Simulation summary

trigonal Co<sub>7</sub>Pd<sub>2</sub>Ni in P3m1 / DFT-PBEsol / unit cell dimension a 2.547 angstrom / lattice parameter c 20.31 angstrom
orthorhombic TiMo<sub>2</sub>TaSi<sub>4</sub> in Pmm2, V<sub>Si</sub><sup>0</sup> defect (next to 4 Mo, 6 Si, 1 Ta and 1 Ti), 32-atom host supercell, chemical potentials taken from the elemental phases / rSCAN (remark: doubtful: it includes the strain energy of another functional's geometry) / defect formation enthalpy ΔH<sub>f</sub> 1.92 eV
rhombohedral LaBiRu<sub>2</sub>O<sub>6</sub> in R3 / DFT-HSE06 (remark: doubtful: the average over energy may be far from the value at the Fermi level itself, and can even change the other way) / average DOS within approximately ±0.4 eV of the Fermi level 0.463 states/eV per atom
tetragonal titanium(II) telluride in P4/nmm, Ti<sub>i</sub><sup>0</sup> defect, 32-atom supercell / rVV10 / average DOS within approximately ±0.4 eV of the Fermi level 0.925 states/eV per atom